At the Hartree-Fock level, AuSe₃ThTl [Cmcm] shows a median energy of the optical transitions of 10.88 eV.
According to PBEsol, BiCl₄Cu₂S₂Sb [Amm2] has a median energy of the optical transitions of 3.834 eV.
At the r2SCAN level, Al3B3N3SbP2 [P31m] (+1.5% biaxial strain in the (0001) plane, other dimensions held) shows a median energy of the optical transitions of 5.773 eV, an energy relative to the unstrained cell of 6.938 meV/atom and a mean in-plane stress, positive in tension of 5.973 GPa.
At the HSE06+BSE level, ScSnIO6 [P312] shows a median energy of the optical transitions of 5.741 eV.
According to evGW@r²SCAN, O₃SrTi [Imma] has a median energy of the optical transitions of 8.732 eV.
At the TASK level, OSr [P6₃/mmc] (-2% biaxial strain in the (11-20) plane) shows a median energy of the optical transitions of 10.85 eV.
At the r2SCAN level, Al₅As₅InSb [P3m1] (at 4 GPa) shows a median energy of the optical transitions of 4.709 eV.
At the mBJ level, Cd₃HgS₄ [Amm2] (-1.5% biaxial strain in the (010) plane) shows a median energy of the optical transitions of 6.977 eV.
According to PBEsol, GeO₄Pb₂ [I4/mmm] (on the lattice of Ca2GeO4) has a median energy of the optical transitions of 6.141 eV.
According to BEEF-vdW, tetragonal InTe [I4/mcm] (+2.4% uniaxial strain along [001], other dimensions held) has a median energy of the optical transitions of 2.762 eV, an energy relative to the unstrained cell of 2.904 meV/atom and a uniaxial stress, positive in tension of 1.093 GPa.
At the PBEsol level, MgAl2O4 spinel [Fd-3m] shows a median energy of the optical transitions of 12.48 eV.
According to r2SCAN, Ruddlesden-Popper Ba₂O₄Sn [I4/mmm] has a median energy of the optical transitions of 9.010 eV.
At the PBEsol level, CMgZn [F4̄3m] shows a median energy of the optical transitions of 4.388 eV.
According to G0W0+BSE, B4BiAsSb2 [Amm2] (-0.8% biaxial strain in the (001) plane) has a median energy of the optical transitions of 4.697 eV.
According to LAK, MgSe₄Sn₂Sr [Cmmm] has a median energy of the optical transitions of 2.359 eV.
At the LAK level, RuO4 [C2/c] (at 1.5 GPa) shows a median energy of the optical transitions of 5.009 eV.
At the N12 level, AgSe₈Y₅ [I4̄] shows a median energy of the optical transitions of 3.964 eV.
At the G0W0+BSE level, HIrS₂ [Pmn2₁] shows a median energy of the optical transitions of 2.597 eV.
According to TASK, hexagonal LiO [P63/mmc] (-1.5% uniaxial strain along [1-100]) has a median energy of the optical transitions of 12.72 eV.
At the PBEsol level, Li₂Na₂PRb₂Sb [Pm] shows a median energy of the optical transitions of 2.765 eV.
At the rev-vdW-DF2 level, Pt₂S₄Se₂Sn [P3m1] shows a median energy of the optical transitions of 2.301 eV.
According to r2SCAN, Cs₂PSbZn₂ [P6̄m2] has a median energy of the optical transitions of 3.425 eV.
At the r2SCAN level, BiS₄Ta [Pnna] shows a median energy of the optical transitions of 2.373 eV.
According to r2SCAN, Cd₂HgSe₂Te [P3m1] has a median energy of the optical transitions of 3.468 eV.